Calculated properties

## Ba2Ir2S3O in Pm, monoclinic
mBEEF results
remark: doubtful: it includes the strain energy of another functional's geometry
energy relative to the composition-weighted average of BaIrO2 and BaIrS2 in their Cmcm forms: 62.17 meV/atom